Computed values

gaseous VH(vinyl)3, name: hydridotrivinylvanadium by ωB97M-V//ωB97X-D3(BJ) → proportion of V 3d character in the extra electron's orbital at the rearranged anion geometry 92 %, proportion of C 2p character in the extra electron's orbital at the rearranged anion geometry 6 %, RMS radius of the excess-electron orbital in the rearranged anion 1.2 Å